First-principles data

compound, space group, theory, remark, heat of formation [eV per atom]
Na4Co4PAs3, Pmm2, PBE, doubtful: it includes the strain energy of another functional's geometry, -0.36
IrNiSi2, "Pmn2_1, no. 31", r2SCAN, doubtful: it includes the strain energy of another functional's geometry, -0.64
AlB3N4, "P-6m2, no. 187", PBE+D3(BJ), -, -0.60
Ru2Cu, P4/mmm, PBE, -, 1.07
NiSnS2, "P-3m1, no. 164", MACE-MPA-0 (machine-learned potential), -, -0.21
LaCr4Al8, "I4/mmm, no. 139", PBE, -, -0.18
Cr2Tl, "I4/mmm, no. 139", optB88-vdW, doubtful: it includes the strain energy of another functional's geometry, 0.60
GePb3C4, "R3m, no. 160", PBEsol, -, 1.28